DFT results

Cu$_{2}$Pd$_{3}$ [P4/mmm] by HSE06 → density of electronic states g(E) within roughly 0.2 eV on either side of the Fermi level 0.478 states/eV per atom
AlPd$_{3}$ [I4/mcm] by HSE06 → density of electronic states g(E) within roughly 0.2 eV on either side of the Fermi level 0.299 states/eV per atom
SnGaIrCa [Cmc2$_{1}$] by SCAN+rVV10 → density of electronic states g(E) within roughly 0.2 eV on either side of the Fermi level 0.441 states/eV per atom
Al$_{3}$Cu$_{2}$NiY$_{3}$(10-10) surface [P-62m], slab thickness = 18.0 Å by LDA → density of electronic states g(E) within roughly 0.2 eV on either side of the Fermi level 0.838 states/eV per atom
Mg2RhAu [P4/mmm], (110) surface, 11.4 Å film by r2SCAN+D3(BJ)-ATM → density of electronic states g(E) within roughly 0.2 eV on either side of the Fermi level 0.335 states/eV per atom
RhTa(100) surface [Pmma], slab thickness = 6.8 Å by PBEsol+SOC → density of electronic states g(E) within roughly 0.2 eV on either side of the Fermi level 1.232 states/eV per atom
FePdSb4 [P21/c], (001) surface, 9.6 Å film by optB88-vdW → density of electronic states g(E) within roughly 0.2 eV on either side of the Fermi level 0.525 states/eV per atom
Nb$_{2}$SnPtS$_{8}$ [Pm], free-standing 2D crystal, 1 ML by HSE06 → density of electronic states g(E) within roughly 0.2 eV on either side of the Fermi level 0.258 states/eV per atom
Hf3C2O [C2/m], (100) surface, 14.6 Å film by PBEsol → density of electronic states g(E) within roughly 0.2 eV on either side of the Fermi level 0.373 states/eV per atom
Heusler AlCo$_{2}$Nb(110) surface, slab thickness = 6.3 Å by PBEsol → density of electronic states g(E) within roughly 0.2 eV on either side of the Fermi level 0.843 states/eV per atom, spin polarization near E$_{F}$ -2.94 %
Sc$_{2}$S(10-10) surface [P6$_{3}$/mmc], slab thickness = 11.9 Å by r2SCAN → density of electronic states g(E) within roughly 0.2 eV on either side of the Fermi level 1.223 states/eV per atom
SrAu2Ga2Sn [P-3m1], (11-20) surface, 9.0 Å film by r2SCAN+SOC → density of electronic states g(E) within roughly 0.2 eV on either side of the Fermi level 0.392 states/eV per atom
AlRu$_{2}$Ce$_{2}$ [Cmce] by SG4 → density of electronic states g(E) within roughly 0.2 eV on either side of the Fermi level 1.553 states/eV per atom
ZnRh, (110)-oriented film, ~10 Å thick, outermost Rh replaced by Au by r2SCAN (remark: doubtful) → density of electronic states g(E) within roughly 0.2 eV on either side of the Fermi level 0.396 states/eV per atom
Al$_{2}$Fe$_{8}$Si(001) surface [C2/m], slab thickness = 10.6 Å by N12 → density of electronic states g(E) within roughly 0.2 eV on either side of the Fermi level 1.113 states/eV per atom, spin polarization near E$_{F}$ -5.94 %, maximum local spin moment 2.316 μB
RuNb$_{8}$(101) surface [I4/mmm], slab thickness = 12.3 Å by PBEsol → density of electronic states g(E) within roughly 0.2 eV on either side of the Fermi level 0.928 states/eV per atom
MoIr2Co [I4/mmm], (100) surface, 3.8 Å film by vdW-DF-cx → density of electronic states g(E) within roughly 0.2 eV on either side of the Fermi level 1.618 states/eV per atom, maximum local spin moment 1.534 μB
MoTi(010) surface [Pmmn], slab thickness = 6.7 Å by BLYP → density of electronic states g(E) within roughly 0.2 eV on either side of the Fermi level 1.325 states/eV per atom
CuGd(110) surface [Pm-3m], slab thickness = 14.6 Å by HSE06 → density of electronic states g(E) within roughly 0.2 eV on either side of the Fermi level 0.573 states/eV per atom, spin polarization near E$_{F}$ 7.94 %, maximum local spin moment 7.274 μB
In$_{2}$Zr$_{4}$N(110) surface [I4$_{1}$/amd], slab thickness = 7.8 Å by LDA → density of electronic states g(E) within roughly 0.2 eV on either side of the Fermi level 1.007 states/eV per atom
IrRh2Ni2Al5 [R3m], (11-20) surface, 6.2 Å film by PBEsol (remark: doubtful) → density of electronic states g(E) within roughly 0.2 eV on either side of the Fermi level 0.475 states/eV per atom
CoMnVSi [F-43m] by LDA+SOC → density of electronic states g(E) within roughly 0.2 eV on either side of the Fermi level 1.052 states/eV per atom, maximum local spin moment 0.513 μB, largest orbital moment magnitude on any atom 0.008 μB
Co$_{2}$Rh$_{3}$Ru(11-20) surface [P3m1], slab thickness = 4.0 Å by r2SCAN → density of electronic states g(E) within roughly 0.2 eV on either side of the Fermi level 1.036 states/eV per atom, spin polarization near E$_{F}$ -20.55 %, maximum local spin moment 2.222 μB
CuCoTi$_{6}$(100) surface [I4/mmm], slab thickness = 8.4 Å by N12 → density of electronic states g(E) within roughly 0.2 eV on either side of the Fermi level 1.404 states/eV per atom